DFT results

| Formula | Space group | Functional | Cohesive energy E<sub>c</sub> [eV per atom] |
|---|---|---|---|
| NaICl<sub>2</sub> | R-3m | AFQMC | 2.256 |
| Ca<sub>2</sub>InSbO<sub>6</sub> | C2/m | AFQMC | 4.960 |
| Ca<sub>2</sub>SF<sub>2</sub> | P-3m1 | AFQMC | 5.144 |
| SrH<sub>2</sub>S<sub>2</sub> | P-3m1 | AFQMC | 3.559 |
| NaAuF4 | C2/m | AFQMC | 3.096 |
| GeSnS<sub>2</sub> | Amm2 | AFQMC | 3.681 |
| AlInO<sub>2</sub>Cl<sub>2</sub> | Pmm2 | AFQMC | 4.479 |
| BaMgAsH | P3m1 | AFQMC | 3.173 |
| KCl<sub>2</sub>F | P4/mmm | AFQMC | 2.621 |
| As2SeSBr2 | Pm | AFQMC | 2.676 |
| RbClF | I4/mmm | AFQMC | 2.989 |
| Sr<sub>2</sub>Ge | Fm-3m | AFQMC | 3.026 |
| InHF<sub>2</sub> | C2/m | AFQMC | 3.337 |
| RbAlSbH | P3m1 | AFQMC | 2.848 |
| AgAlO<sub>2</sub> | P3m1 | AFQMC | 5.122 |
| Ba2SrB2O6 | R-3m | AFQMC | 6.168 |